Computed values

When LaCo2Zn5 [Immm] is calculated with r2SCAN, the nearest-neighbour bond length d(Co–Zn) is 2.39 Å and the nearest-neighbour bond length d(La–Co) is 3.02 Å. When MgGa2S4 [P-42m] is calculated with r2SCAN, the nearest-neighbour bond length d(Ga–S) is 2.29 Å and the nearest-neighbour bond length d(Mg–S) is 2.44 Å. When orthorhombic RaUO3 [Imma, No. 74] is calculated with r2SCAN+U, the mean Ra Bader volume is 27.5 Å³, the mean U Bader volume is 16.7 Å³ and the mean O Bader volume is 15.2 Å³. When trigonal CeFe(PO4)2 [P-3, No. 147] is calculated with r2SCAN+U, the P 3p orbital occupancy per atom is 1.0, the VBM-referenced center of mass of the occupied P 3p partial DOS is -6.56 eV, the O 2p orbital occupancy per atom is 5.0 and the VBM-referenced center of mass of the occupied O 2p partial DOS is -4.33 eV.